DFT results

According to HSE06, Ba2TiSnO6 (barium titanium tin oxide) (P4/mmm, No. 123) (+1.8% shear deformation between [001] and [110]) (remark: doubtful) has a hole mass (harmonic mean over directions) of 1.110 m_e.
According to HSE06+D3(BJ), C18H8N4O2 (C2/m) (-2% uniaxial strain along [100]) (remark: doubtful) has a hole mass (harmonic mean over directions) of 2.063 m_e.
According to r2SCAN, La2YScO6 (lanthanum yttrium scandium oxide) (P-6m2, No. 187) has a hole mass (harmonic mean over directions) of 1.592 m_e.
According to rev-vdW-DF2, PtSnSe3 (platinum tin selenide) (C2/m, No. 12) has a hole mass (harmonic mean over directions) of 1.297 m_e.